First-principles data

tausonite (SrTiO3) | mBJ | theoretical largest energy gap near the Fermi level: 2.812 eV | theoretical gap between the highest occupied and lowest unoccupied levels: 2.812 eV; vs measured: band gap 3.2 eV (bulk)
Ag2SiSTe2 (space group Cmc21, #36) | PBEsol | hole conductivity effective mass (directional harmonic mean): 0.532 m_0
(110) AuAg4Sn surface (space group Amm2, #38), 7.7 Å film | BEEF-vdW (remark: doubtful: the cells may differ in a second way, such as a distortion that only some of them made, so their differences needn't come from the stated change) | vacuum work function: 4.67 eV
NbMo2Si6 (space group C222), V substituting for Mo, 1 in 8 | r2SCAN (remark: doubtful: the average over energy may be far from the value at the Fermi level itself, and can even change the other way) | density of states within about 0.4 eV of the Fermi energy: 0.283 states/eV per atom
MoOCl4 (space group I4, #79), P_O, 1 in 4 | DD-r2SCANH (remark: doubtful: the run may have ended in a false, metastable or unconverged electronic or spin state) | theoretical largest energy gap near the Fermi level: 0.877 eV
(100) PbO2 surface (space group Pnma, #62), 8.1 Å film | HSE06 | theoretical Eg (direct): 1.054 eV
MnNi3Ga (space group C2/c, #15) | PET-OMat-S (machine-learned potential) (remark: without LO-TO splitting) | highest-frequency Γ mode without LO–TO splitting: 294 cm-1
ZrCuAl (space group P-62m), (10-10) surface, 17.0 Å film | r2SCAN+D3(BJ)-ATM | density of states within about 0.2 eV of the Fermi energy: 0.644 states/eV per atom
Co2AgAl (space group P-6m2), Zn substituting for Ag, 1 in 9 | r2SCAN (remark: doubtful) | electron spin polarization in an energy window around EF: -38.36 % | cell spin magnetic moment: 24.73 Bohr magnetons | largest local magnetic moment (spin contribution): 1.508 Bohr magnetons
(010) Na5InO4 surface (space group Pmmn, #59), 3.8 Å film | HSE06 | surface energy per unit area: 0.78 J m-2
CaYAsS (space group R3m) | TASK | hole conductivity effective mass (directional harmonic mean): 0.465 m_0
HgB2C8N8 (space group P-3m1, #164), v_B⁰, 38-atom cell | r2SCAN+D3(BJ) | mean radial displacement of the defect's first coordination shell (positive outward): -0.450 Å | largest displacement of a host atom: 1.623 Å
Mg3YRhNi7 (space group R3m) | PBEsol | density of states within about 0.4 eV of the Fermi energy: 0.911 states/eV per atom
CoPd2 (space group Immm, #71) | r2SCAN | ν_VRH: 0.347 | longitudinal wave speed cL in a polycrystal: 4.843 km s⁻¹ | polycrystalline transverse sound velocity: 2.341 km s⁻¹ | ΘD (elastic): 325.7 K
Ga2Al2AsSb3 (space group P3m1, #156) | r2SCAN+SOC | density of states within about 0.4 eV of the Fermi energy: 0.033 states/eV per atom
Ge2ZnO2BrCl (space group P-1, #2) | r2SCAN (remark: doubtful: it includes the strain energy of another functional's geometry) | mixing enthalpy with respect to C2/m Ge2ZnO2Cl2 and C2/m Ge2ZnO2Br2: 0.449 meV atom⁻¹